Computed values

monoclinic HfO$_2$ (P2$_1$/c, No. 14), P substitutional on Hf, total spin moment of 1 μB in the 0 charge state and 0 μB in the -1 charge state by HSE06 + one-dimensional multiphonon theory (remark: one charge is never the lowest (negative U); such values missed their lab check badly, and real capture can be far faster) → σ$_n$ (direct multiphonon, 300 K, q = 0) 1.1e-19 cm², σ$_n$ (direct multiphonon, 150 K, q = 0) 2.2e-20 cm², σ$_n$ (direct multiphonon, 450 K, q = 0) 7.2e-19 cm², direct multiphonon rate coefficient for electron capture at T = 300 K into the defect with initial charge q = 0 1.1e-12 cm³/s, E$_a$ of the electron capture cross section around 300 K, defect initially in charge state 0 0.10 eV